Compound; Symmetry; System; Theory; Remark; Result
Ba₄P₂O; Cmce, #64; holes in the valence band; HSE06+SOC; -; "Seebeck coefficient at 900 K and a carrier concentration of 1e+18 cm⁻³ 749 μV K⁻¹; Seebeck coefficient at 900 K and a carrier concentration of 1e+19 cm⁻³ 552 μV K⁻¹; Seebeck coefficient at 900 K and a carrier concentration of 1e+20 cm⁻³ 355 μV K⁻¹; Seebeck coefficient at 900 K and a carrier concentration of 1e+21 cm⁻³ 168 μV K⁻¹"
NaCuTiS3; Pnma; electrons; HSE06+SOC; -; "Seebeck coefficient at 900 K and a carrier concentration of 1e+18 cm⁻³ -197 μV K⁻¹; Seebeck coefficient at 900 K and a carrier concentration of 1e+19 cm⁻³ -500 μV K⁻¹; Seebeck coefficient at 900 K and a carrier concentration of 1e+20 cm⁻³ -318 μV K⁻¹; Seebeck coefficient at 900 K and a carrier concentration of 1e+21 cm⁻³ -125 μV K⁻¹"
HgZnSe₂; Pmn2₁, #31; electron transport; HSE06+SOC; -; "Seebeck coefficient at 900 K and a carrier concentration of 1e+18 cm⁻³ -325 μV K⁻¹; Seebeck coefficient at 900 K and a carrier concentration of 1e+19 cm⁻³ -155 μV K⁻¹"
BaGe₂F₆; C2/c, #15; holes in the valence band; HSE06+SOC; -; "Seebeck coefficient at 900 K and a carrier concentration of 1e+18 cm⁻³ 744 μV K⁻¹; Seebeck coefficient at 900 K and a carrier concentration of 1e+19 cm⁻³ 546 μV K⁻¹; Seebeck coefficient at 900 K and a carrier concentration of 1e+20 cm⁻³ 348 μV K⁻¹; Seebeck coefficient at 900 K and a carrier concentration of 1e+21 cm⁻³ 157 μV K⁻¹"
T-YTaO4; I41/a; holes; HSE06+SOC; -; "Seebeck coefficient at 900 K and a carrier concentration of 1e+18 cm⁻³ 840 μV K⁻¹; Seebeck coefficient at 900 K and a carrier concentration of 1e+19 cm⁻³ 641 μV K⁻¹; Seebeck coefficient at 900 K and a carrier concentration of 1e+20 cm⁻³ 443 μV K⁻¹; Seebeck coefficient at 900 K and a carrier concentration of 1e+21 cm⁻³ 245 μV K⁻¹"
AuSnAs; C2, #5; holes in the valence band; HSE06+SOC; -; "Seebeck coefficient at 900 K and a carrier concentration of 1e+18 cm⁻³ -25 μV K⁻¹; Seebeck coefficient at 900 K and a carrier concentration of 1e+19 cm⁻³ 30 μV K⁻¹; Seebeck coefficient at 900 K and a carrier concentration of 1e+20 cm⁻³ 188 μV K⁻¹; Seebeck coefficient at 900 K and a carrier concentration of 1e+21 cm⁻³ 97 μV K⁻¹"
CaGa₂TeO₆; C2/c, #15; electron transport; r2SCAN+SOC; -; "Seebeck coefficient at 900 K and a carrier concentration of 1e+18 cm⁻³ -734 μV K⁻¹; Seebeck coefficient at 900 K and a carrier concentration of 1e+19 cm⁻³ -536 μV K⁻¹; Seebeck coefficient at 900 K and a carrier concentration of 1e+20 cm⁻³ -337 μV K⁻¹; Seebeck coefficient at 900 K and a carrier concentration of 1e+21 cm⁻³ -136 μV K⁻¹"
wurtz-stannite copper zinc silicon sulfide; -; electron transport; HSE06+SOC; -; "Seebeck coefficient at 900 K and a carrier concentration of 1e+18 cm⁻³ -533 μV K⁻¹; Seebeck coefficient at 900 K and a carrier concentration of 1e+19 cm⁻³ -342 μV K⁻¹; Seebeck coefficient at 900 K and a carrier concentration of 1e+20 cm⁻³ -198 μV K⁻¹; Seebeck coefficient at 900 K and a carrier concentration of 1e+21 cm⁻³ -111 μV K⁻¹"
elpasolite CLYC; Fm3̄m, #225; holes in the valence band; r2SCAN+SOC; -; "Seebeck coefficient at 900 K and a carrier concentration of 1e+18 cm⁻³ 830 μV K⁻¹; Seebeck coefficient at 900 K and a carrier concentration of 1e+19 cm⁻³ 631 μV K⁻¹; Seebeck coefficient at 900 K and a carrier concentration of 1e+20 cm⁻³ 433 μV K⁻¹; Seebeck coefficient at 900 K and a carrier concentration of 1e+21 cm⁻³ 235 μV K⁻¹"
zinc hexafluoroantimonate; P1̄, #2; electron transport; HSE06+SOC; -; "Seebeck coefficient at 900 K and a carrier concentration of 1e+18 cm⁻³ -585 μV K⁻¹; Seebeck coefficient at 900 K and a carrier concentration of 1e+19 cm⁻³ -388 μV K⁻¹; Seebeck coefficient at 900 K and a carrier concentration of 1e+20 cm⁻³ -199 μV K⁻¹; Seebeck coefficient at 900 K and a carrier concentration of 1e+21 cm⁻³ -57 μV K⁻¹"
TiTa(PO₄)₃; R3c, #161; electron transport; HSE06+SOC; The electrons are so heavy that they may hop rather than move in bands, which the calculation assumes; "Seebeck coefficient at 900 K and a carrier concentration of 1e+18 cm⁻³ -828 μV K⁻¹; Seebeck coefficient at 900 K and a carrier concentration of 1e+19 cm⁻³ -630 μV K⁻¹; Seebeck coefficient at 900 K and a carrier concentration of 1e+20 cm⁻³ -431 μV K⁻¹; Seebeck coefficient at 900 K and a carrier concentration of 1e+21 cm⁻³ -231 μV K⁻¹"
Cu2HgSnTe3Se; Cm; electrons; HSE06+SOC; -; "Seebeck coefficient at 900 K and a carrier concentration of 1e+18 cm⁻³ -105 μV K⁻¹; Seebeck coefficient at 900 K and a carrier concentration of 1e+19 cm⁻³ -158 μV K⁻¹; Seebeck coefficient at 900 K and a carrier concentration of 1e+20 cm⁻³ -113 μV K⁻¹"